Computed values

amorphous InGaZnO4, O atom (bonded to 3 In; to 2 In and 1 Zn without the defect; 2.19 Å from the defect) at an O vacancy holding two H (charge +2; as one H on metal and a hydroxyl; the missing O was bonded to 3 In; nearest metals In at 2.0 Å, In at 2.1 Å, In at 2.3 Å, Zn at 3.1 Å and In at 3.2 Å); LAK on r²SCAN geometries (remark: such values missed their lab check; a learned potential made the glass); ¹⁷O quadrupolar coupling constant C_Q: 5.10 MHz